DFT results

optB88-vdW//r2SCAN+rVV10 run on Cu2O(100) with 5.6×10¹⁴ cm⁻² bridging OH (copper native oxide model), reaction O-H* + HfI4 → O-HfI3* + HI, simulation cell cross-section 1.43 nm² (remark: r2SCAN+rVV10 missed its lab check on barriers; includes a rearrangement of the surface) finished: activation barrier (from the adsorbed state) = 1.09 eV
RPBE//r2SCAN+rVV10 run on Si0.5Ge0.5(100) (2×1) reconstruction with one Cl on each atom of the dimers, etch step Cl2(g) → Cl (held as an anion, near the surface but with no covalent bond to it) + Cl (on the site's own Si and its neighbour Ge), with the surface's Si-Ge parted (the first reaction of Cl2 near the Si-Ge back bond of (*Ge)(*GeCl)(*Si)SiCl), 1.22 nm^2 surface supercell (remark: r2SCAN+rVV10 missed its lab check on barriers; another bond may react more easily; one random arrangement of the alloy) finished: activation barrier (from the adsorbed state) = 1.00 eV, transition-state energy (relative to the separated reactants) = 1.12 eV, reverse barrier = 0.42 eV, overall barrier (largest rise from any state to a later one) = 1.12 eV